Calculated properties

Formula	Space group	System	Functional	Result
AuInS2	P4_2/m	-	DFT (PBEsol)	lowest optical phonon at the zone centre (negative if imaginary) 41.91 cm⁻¹; mean electronic relative permittivity 5.112; long-wavelength refractive index (mean over directions) 2.261; birefringence (extraordinary less ordinary index) 0.162
ZnTa2N4	Fd-3m	-	MACE-MPA-0 (machine-learned potential)	lowest optical phonon at the zone centre (negative if imaginary) -64.30 cm⁻¹
ZnO	I4/m	-	DFT (PBEsol)	lowest optical phonon at the zone centre (negative if imaginary) 70.31 cm⁻¹
AlSc3Ru2	P4/mmm	-	DFT (PBEsol)	lowest optical phonon at the zone centre (negative if imaginary) 110.4 cm⁻¹; resistivity from phonons at 300 K (in the basal plane) 8.270 μΩ cm; resistivity from phonons at 300 K (along c) 13.83 μΩ cm; electron-phonon coupling constant λ 0.243; electrons' mean free path at 300 K 13.66 nm
RbLi2Sb	R-3m	-	MACE-MPA-0+D3(BJ) (machine-learned potential)	lowest optical phonon at the zone centre (negative if imaginary) 47.25 cm⁻¹
YCu4Ag	F-43m	-	GAM	lowest optical phonon at the zone centre (negative if imaginary) 114.1 cm⁻¹
PdAg2	P-3m1	-	HSE06 hybrid DFT	lowest optical phonon at the zone centre (negative if imaginary) 67.65 cm⁻¹
ordered BaHf0.5Zr0.5O3	Fm-3m	biaxial ε∥ = -3%, (001) plane	r2SCAN meta-GGA	lowest optical phonon at the zone centre (negative if imaginary) -108.8 cm⁻¹
Cd2GeTe4	I-4	-	HSEsol	lowest optical phonon at the zone centre (negative if imaginary) 45.25 cm⁻¹
SrMgZn4	P6/mmm	-	PET-MAD-S 1.6 (machine-learned potential)	lowest optical phonon at the zone centre (negative if imaginary) 79.03 cm⁻¹
Hf2TaSe3Te3	P3m1	biaxial ε∥ = -3%, (0001) plane	rVV10	lowest optical phonon at the zone centre (negative if imaginary) 18.11 cm⁻¹
MgPt3O8	R-3m	-	HSE06+D3(BJ)	lowest optical phonon at the zone centre (negative if imaginary) 113.8 cm⁻¹
BaSe2S	P-421m	-3% uniaxial strain along [100]	HISS	lowest optical phonon at the zone centre (negative if imaginary) 64.42 cm⁻¹
hcp Co	P63/mmc	+1.5% shear strain between [1-100] and [0001]	PET-OMat-S (machine-learned potential)	lowest optical phonon at the zone centre (negative if imaginary) 152.8 cm⁻¹
D022 TaNi3	I4/mmm	+2.4% biaxial strain in the (100) plane	PET-OMat-S (machine-learned potential)	lowest optical phonon at the zone centre (negative if imaginary) 149.2 cm⁻¹
Ti8Pd	I4/mmm	-	PET-MAD-S 1.6 (machine-learned potential)	lowest optical phonon at the zone centre (negative if imaginary) -113.0 cm⁻¹